At the ωB97M-V/SMD//B3LYP-D4 level, the third transition state in the aqueous cleavage of the W-O bond of WO2(OH)-OWO2OH (a cluster model of WO3) by H3PO4 (4 further explicit waters, etchant at 1 mol/L, a path on which the metal first binds the new group; at this point: H transfer) shows a W–O(leaving group) Wiberg bond index of 0.23, an intrinsic atomic orbital partial charge on the central tungsten atom of 2.06 e and a charge of the departing O atom in the intrinsic atomic orbital basis of -0.83 e. At the ωB97M-V/SMD//B3LYP-D4 level, the second activated complex formed as H₃PO₄ splits the tungsten–oxygen bond of WO₂(OH)-OWO₂OH (a cluster mimicking WO₃) in aqueous solution (1 further explicit water, etchant at 1 mol/L, a path on which the metal first binds the new group; at this point: W-O forms) shows a W–O(leaving group) Wiberg bond index of 0.81, an intrinsic atomic orbital partial charge on the central tungsten atom of 2.07 e, a charge of the departing O atom in the intrinsic atomic orbital basis of -0.78 e and a Wiberg bond index of the forming W–O bond of 0.11.